Calculated properties

compound, space group, system, method, remark, result
wurtzite AlN, P63mc, "Zn on Al's site next to Zr on Al's site, charge +1, spin 1/2, about Cs symmetry, nucleus: Al with 4 N at 1.87 to 1.90 Å, 1.9 Å from the atom with the most spin", DD-PBE0 on HSE06 geometries, -, ²⁷Al CQ 4.65 MHz; N↑ − N↓ in the atom's Voronoi cell -0.002 electrons
zircon (ZrSiO4), -, "pair made of an aluminum atom occupying a silicon lattice site and an yttrium atom occupying a zirconium lattice site, charge -1, spin 1/2, about Cs symmetry, nucleus: Al with 4 O at 1.70 to 1.80 Å, part of the defect, 1.8 Å from the atom with the most spin", PBEsol on HSE06 geometries, "the sign means little, as η is near 1", ²⁷Al CQ -12.1 MHz
alpha-Al2O3, R-3c, "interstitial W, charge +2, spin 1, about S6 symmetry, nucleus: Al with 6 O at 1.78 to 2.18 Å, 2.31 Å from the atom with the most spin, mean of 2 alike", DD-PBE0 on HSE06 geometries, -, ²⁷Al CQ -8.87 MHz; N↑ − N↓ in the atom's Voronoi cell 0.004 electrons
HZO, Pc, "pair made of an aluminum atom occupying a hafnium lattice site and a lanthanum atom occupying a hafnium lattice site, polar orthorhombic phase, Hf and Zr in alternate (001) planes, charge -1, spin 1/2, about C1 symmetry, nucleus: Al with 6 O at 1.88 to 2.02 Å, part of the defect, 1.88 Å from the atom with the most spin", DD-PBE0 on HSE06 geometries, this charge is never the stable one, ²⁷Al CQ -5.34 MHz; N↑ − N↓ in the atom's Voronoi cell -0.010 electrons
wurtzite gallium nitride, -, "pair made of an aluminum atom occupying a gallium lattice site and a manganese atom occupying a gallium lattice site, charge 0, spin 2, about Cs symmetry, nucleus: Al with 4 N at 1.87 to 1.90 Å, part of the defect, 3.2 Å from the atom with the most spin", DD-PBE0 on HSE06 geometries, -, ²⁷Al CQ 0.53 MHz; N↑ − N↓ in the atom's Voronoi cell 0.008 electrons
tetragonal strontium titanate, I4/mcm, "pair made of an aluminum atom occupying a titanium lattice site and the hydrogen interstitial, charge +1, spin 1/2, about C1 symmetry, nucleus: Al with 6 O at 1.85 to 2.06 Å and 1 H at 2.06 Å, part of the defect, 1.89 Å from the atom with the most spin", DD-PBE0 on HSE06 geometries, some of the distortion may be the host's own, ²⁷Al CQ 4.72 MHz; N↑ − N↓ in the atom's Voronoi cell -0.010 electrons
rutile tin dioxide, -, "pair made of an aluminum atom occupying a tin lattice site and an indium atom occupying a tin lattice site, charge -1, spin 1/2, about Cs symmetry, nucleus: Al with 6 O at 1.86 to 2.06 Å, part of the defect, 2.06 Å from the atom with the most spin", HSE06, -, ²⁷Al CQ -2.70 MHz; EFG asymmetry parameter η 0.37; N↑ − N↓ in the atom's Voronoi cell -0.008 electrons; atomic s spin population ρs (PAW sphere) -0.002 electrons; l = 1 component of the spin population in the atom's PAW sphere -0.003 electrons; d-orbital spin population in the atom's PAW sphere -0.002 electrons
cubic diamond (carbon), -, "pair made of aluminum at a substitutional site and aluminum at a substitutional site, charge +1, spin 1/2, about Cs symmetry, nucleus: Al with 9 C at 1.78 to 2.13 Å and 1 Al at 2.19 Å, part of the defect, 3.56 Å from the atom with the most spin", PBEsol on HSE06 geometries, -, ²⁷Al CQ 9.46 MHz; N↑ − N↓ in the atom's Voronoi cell 0.005 electrons
hafnon (hafnium silicate), -, "pair made of an aluminum atom occupying a silicon lattice site and a boron atom occupying a silicon lattice site, charge -1, spin 1/2, about Cs symmetry, nucleus: Al with 4 O at 1.72 to 1.73 Å, part of the defect, 3.2 Å from the atom with the most spin", HSE06, -, ²⁷Al CQ -9.39 MHz; EFG asymmetry parameter η 0.10; N↑ − N↓ in the atom's Voronoi cell -0.001 electrons
4H-SiC, P63mc, "Al on Si's site next to Ge on Si's site, 4H polytype, charge 0, spin 1/2, on the hexagonal site of Si and the hexagonal site of Si, about C1 symmetry, nucleus: Al with 4 C at 1.96 to 2.01 Å, part of the defect, 2.01 Å from the atom with the most spin", r²SCAN on HSE06 geometries, probably depends on the cell's size, ²⁷Al CQ 5.33 MHz; N↑ − N↓ in the atom's Voronoi cell 0.018 electrons
hafnium oxide, Pca21, "pair made of an aluminum atom occupying a hafnium lattice site and the hydrogen interstitial, charge +1, spin 1/2, about C1 symmetry, nucleus: Al with 5 O at 1.85 to 1.97 Å and 1 H at 2.12 Å, part of the defect, 2.47 Å from the atom with the most spin", DD-PBE0 on HSE06 geometries, "a lower, rearranged state exists; the electron may be partly the host's own", ²⁷Al CQ 5.48 MHz; N↑ − N↓ in the atom's Voronoi cell 0.000 electrons